compound  space group  system  experiment  theory  remark  result
Au  Fm-3m  at 4 GPa  Au (Fm-3m) at ambient pressure: plasma energy 9 eV (Drude, interband term separate)  DFT (PBEsol)  -  density of states within about 0.2 eV of the Fermi energy 0.279 states/eV per atom; Fermi velocity averaged over the Fermi surface 13.49 10⁵ m/s; intraband plasma frequency ωp (isotropic average) 9.046 eV; product of resistivity and electron mean free path, averaged over directions 8.227 10⁻¹⁶ Ω m²
Re1 S4 Ta1  No. 187  -  -  PW91  -  density of states within about 0.2 eV of the Fermi energy 0.716 states/eV per atom
Cu6RuPdN2  P4/mmm  -  -  DFT (PBE)  -  density of states within about 0.2 eV of the Fermi energy 0.494 states/eV per atom; spin polarisation of the electronic states near the Fermi level -66.71 %
S1 Se1 Ti2  No. 44  -0.75% biaxial strain in the (100) plane  -  DFT (PBE)  doubtful  density of states within about 0.2 eV of the Fermi energy 0.209 states/eV per atom
P1 Ta1  No. 225  -  -  optB88-vdW  -  density of states within about 0.2 eV of the Fermi energy 0.705 states/eV per atom; Fermi velocity averaged over the Fermi surface 7.184 10⁵ m/s; G_VRH 82.14 GPa; Hill Young's modulus EH 214.0 GPa; energy relative to the WC-type phase 494.1 meV/atom; Voigt-Reuss-Hill Poisson ratio ν_VRH 0.303
La1 Si2 Zn3  No. 191  -  -  DFT (PBEsol)  -  density of states within about 0.2 eV of the Fermi energy 0.457 states/eV per atom
Al1 Cr1 N2 W2  No. 99  -1.5% biaxial strain in the (001) plane  -  r2SCAN meta-GGA  -  density of states within about 0.2 eV of the Fermi energy 0.541 states/eV per atom
HgGaSn2O6  R3  -  -  DFT-LDA  -  density of states within about 0.2 eV of the Fermi energy 0.115 states/eV per atom
Hg1 Sn1 Zn2  No. 216  at 1 GPa  -  DFT (PBE)  -  density of states within about 0.2 eV of the Fermi energy 0.369 states/eV per atom; Fermi velocity averaged over the Fermi surface 11.54 10⁵ m/s
SiC  R3m  at 9 GPa  -  r2SCAN meta-GGA  -  density of states within about 0.2 eV of the Fermi energy 0.129 states/eV per atom
Ge1 Ni6 Si1  No. 123  -  -  PBE+SOC  doubtful  density of states within about 0.2 eV of the Fermi energy 0.471 states/eV per atom
isoferroplatinum (Pt3Fe)  -  -  ordered moment 3.3 μB (Cu3Au type, for Fe, atomically ordered, neutron diffraction)  r2SCAN meta-GGA  -  density of states within about 0.2 eV of the Fermi energy 0.740 states/eV per atom; Fermi velocity averaged over the Fermi surface 4.264 10⁵ m/s; spin polarisation of the electronic states near the Fermi level -23.71 %; maximum site-projected spin moment 3.512 Bohr magnetons
AgIn  P4/mmm  started as P4/mmm  -  r²SCAN+rVV10  -  density of states within about 0.2 eV of the Fermi energy 0.319 states/eV per atom; Fermi velocity averaged over the Fermi surface 12.86 10⁵ m/s
rhombohedral Cr2Se3  -  -  -  optB86b-vdW  doubtful  density of states within about 0.2 eV of the Fermi energy 0.175 states/eV per atom; spin polarisation of the electronic states near the Fermi level 98.59 %
Ge2 Li1 Na1  No. 44  -  -  DFT (PBE)  -  density of states within about 0.2 eV of the Fermi energy 0.105 states/eV per atom
Co3 Mo1 Ru3 W1  No. 6  -  -  DFT (PBE)  -  density of states within about 0.2 eV of the Fermi energy 0.740 states/eV per atom